Simulation summary

| Compound | Space group | Case | Theory | Remark | ²⁹Si A-tensor principal component of least magnitude [MHz] | Intermediate-magnitude principal value of the ²⁹Si hyperfine tensor [MHz] | Silicon-29 hyperfine interaction along the principal axis of strongest coupling [MHz] |
|---|---|---|---|---|---|---|---|
| Si-I | - | C_Si–Pt_Si center, charge -1, spin 1/2, about Cs symmetry, nucleus: Si with 3 Si at 2.37 Å and 1 Pt at 2.40 Å, 2.4 Å from the atom with the most spin | HSE06 | rough, as it's sensitive to the k-mesh; the isotropic part lacks core polarization | -182 | -183 | -240 |
| alpha-quartz SiO2 | P3_221, no. 154 | F_O–F_O center, charge -1, spin 1/2, about C1 symmetry, nucleus: Si with 4 O at 1.58 to 1.63 Å, 3.14 Å from the atom with the most spin | HSE06 | this charge is never the stable one; the isotropic part lacks core polarization | -26.8 | -27.0 | -32.2 |
| 3C-SiC | F-43m, no. 216 | O_C–v_Si center, 3C polytype, charge +1, spin 3/2, about C3v symmetry, nucleus: Si with 4 C at 1.88 to 1.89 Å, 4.6 Å from the atom with the most spin, mean of 3 alike | HSE06 | a state with opposed spins is lower; not HSE06's ground state; the isotropic part lacks core polarization | -1.54 | -1.61 | -2.94 |
| beta-Si3N4 | P6_3/m, no. 176 | C_Si–C_Si center, charge -1, spin 1/2, about C1 symmetry, nucleus: Si with 4 N at 1.72 to 1.74 Å, 2.58 Å from the atom with the most spin | HSE06 | this charge is never the stable one; the isotropic part lacks core polarization | -76.4 | -76.7 | -89.8 |